Simulation summary

crystal & symmetry & system & functional & site-averaged isomer shift δ$_{IS}$ (rel. to EuF$_3$) [mm/s] \\
\hline
Eu$_3$Pt$_2$ & R$\bar{3}$, no. 148 & 151Eu Mössbauer spectrum & DFT-r2SCAN & -4.8 \\
Eu$_3$In$_2$O$_7$ & Cmc2$_1$, no. 36 & 151Eu Mössbauer spectrum & DFT-r2SCAN & -2.6 \\
Eu$_2$H$_3$O$_9$P$_3$ & P$\bar{1}$, no. 2 & 151Eu Mössbauer spectrum & DFT-r2SCAN & 1.4 \\
BrEu$_2$O$_2$ & C2/m, no. 12 & 151Eu Mössbauer spectrum & DFT-r2SCAN & -5.1 \\
Eu$_4$PdPt$_3$ & Pmm2, no. 25 & 151Eu Mössbauer spectrum & DFT-r2SCAN & -4.6 \\
Eu2B5O9Cl & Pnn2 & 151Eu Mössbauer spectrum & DFT-r2SCAN & -14.8 \\
Eu$_6$H$_{26}$Mg$_7$ & C2/m, no. 12 & 151Eu Mössbauer spectrum & DFT-r2SCAN & -12.2 \\
Cl$_3$Eu$_3$LiO$_4$Si & Pmna, no. 53 & 151Eu Mössbauer spectrum & DFT-r2SCAN & -13.9 \\